Computed values

Calculations on the (100) surface plane of In3P2As (space group I-4m2, no. 119) (6.4 Å thick layer) with DFT-PBE yield a γ_surf of 0.57 J/m2. Calculations on rhombohedral BiFeO3 (space group R3c) with optB88-vdW yield a max. atomic spin moment m_s of 3.614 Bohr magnetons. As measured, it has an ordered moment of 3.7 μB (perovskite, for Fe, neutron diffraction). With DFT-r2SCAN, we obtain for a (11-20)-oriented film of tantalum(III) nitride (thickness ~7 Å, W replacing the outermost Ta atoms) an E_vac − E_F of 4.94 eV. Calculations on the point defect Al_Pb (site 2 of 2) in Pb2SnI6 (space group P3m1, no. 156) (sublattice concentration 1/8) with MACE-MPA-0 (machine-learned potential) (remark: doubtful: it includes the strain energy of another functional's geometry) yield an energy of substitution of 0.92 eV. With HSE06@PBE, we obtain for the (100) surface plane of ordered Sn0.25Si0.75 (space group Pmn2_1, no. 31) (H-passivated thin film, t = 4.0 Å) an ionisation energy of 5.40 eV. Calculations on Ca3MgOF6 (space group Pmn2_1, no. 31) with DFT-PBEsol yield a m_e* of 0.53 mₑ. Calculations on Ge2Si (space group C2/m, no. 12) with DFT-PBE yield a theoretical largest eigenvalue gap in the neighborhood of the Fermi level of 0.338 eV and a theoretical highest occupied to lowest unoccupied eigenvalue gap of 0.338 eV. With DFT (LDA), we obtain for the (001) surface plane of face-centered cubic platinum (7.9 Å thick layer) an E_vac − E_F of 6.06 eV. Experimentally, Pt (Fm-3m) has a work function of 5.6 eV (approximate value). Calculations on Bi7Si (space group Pm-3m, no. 221) with PET-OMat-S (machine-learned potential) (remark: doubtful: the cell and its end members may not have kept one structure) yield an enthalpy of mixing ΔH_mix with respect to pure Pm-3m silicon and Pm-3m bismuth of 141.7 meV atom⁻¹. With DFT-r2SCAN, we obtain for the (11-20) surface plane of ScGaO3 (space group R3c, no. 161) (10.3 Å thick layer) a theoretical bandgap of 3.80 eV. Calculations on the (101) surface plane of rutile-type silicon(IV) oxide (9.0 Å thick layer) with DFT-PBEsol yield an ionisation energy of 7.04 eV. Measurements on SiO2 (amorphous) find an ionisation energy of 9.4 eV. With PBE+D3, we obtain for an ultrathin sheet of In3GaTeSe3 (space group Cm, no. 8) (2-layer) (remark: doubtful) an electron affinity χ of 4.66 eV. Calculations on In2Ga2ScAlN6 (space group P1, no. 1) with DFT (LDA) yield an average distance between Sc and its 4 nearest neighbours of 2.064 Å. Calculations on the point defect Nb_Ti in C54-titanium disilicide (sublattice concentration 1/12) with DFT-PBE (remark: doubtful: it includes the strain energy of another functional's geometry) yield an energy of substitution of -0.02 eV. With DFT-PBEsol, we obtain for a neutral Al-on-Cu antisite (next to 4 Al, 3 Cu, 1 Pd and 2 Sn) in PdCu4Al4Sn (space group Cm) (30-atom cell) a mean radial shift ⟨Δr⟩ of the defect's first neighbours (negative if inward) of 0.045 Å and a largest displacement magnitude among host-lattice atoms of 0.141 Å. Calculations on the (101) surface of Cu2TlS2 (space group I4/mmm) (7.1 Å film) with DFT-PBEsol yield a DOS within ~0.2 eV of E_F of 0.448 states/eV per atom. Calculations on the (100) surface plane of nickel monosilicide (space group Pmmn, no. 59) (4.4 Å thick layer) with optB88-vdW yield an E_vac − E_F of 4.71 eV. In the lab, NiSi (Pnma) shows a work function of 4.82 eV. Calculations on the (010) surface plane of copper diselenide (space group Pnnm, no. 58) (6.1 Å thick layer) with DFT-PBEsol yield an E_vac − E_F of 5.21 eV. With HSE06@PBE, we obtain for the (010) surface plane of monoclinic hafnium(IV) oxide (space group P2_1/c, no. 14) (5.2 Å thick layer) an ionisation energy of 5.13 eV. Calculations on the neutral point defect Al_Ti in titanium monoaluminide (space group P-6m2, no. 187) (calculated in a cell of 36 atoms) with DFT-PBEsol yield a DOS within ~0.4 eV of E_F of 0.950 states/eV per atom. With DFT-PBE, we obtain for Hf3TiMo2N6 (space group P-62m) (remark: doubtful: it includes the strain energy of another functional's geometry) a formation energy per atom of -1.24 eV per atom. Calculations on La2OS2 (space group P21/c) with DFT-PBEsol (remark: doubtful) yield a directionally averaged hole effective mass (harmonic mean) of 0.866 mₑ. With DFT-PBEsol, we obtain for MgY2C2 (space group P-6m2) a unit-cell edge length a of 3.737 Å, a cell length c of 7.395 Å, a volumetric mass density of 4.199 g/cm^3, a mean nearest-neighbour distance of 2.311 Å and a minimum distance between any two atoms of 2.158 Å. Calculations on Sc2ZnGeO6 (space group R3, no. 146) with DFT-r2SCAN yield a theoretical largest eigenvalue gap in the neighborhood of the Fermi level of 4.137 eV and a theoretical highest occupied to lowest unoccupied eigenvalue gap of 4.137 eV.